Calculated properties

RPBE on rescaled r2SCAN geometries predicts that the Ru_Mo–Ru_Mo defect pair in Mo in Im-3m (108-site supercell, pair separation 4.44 Å, lattice-site separation 4.46 Å, 2 common host neighbors) (remark: the same calculation in r2SCAN missed its lab check on indium's pairs in Cu and Ag) has an Eb (positive if bound) of -0.030 eV.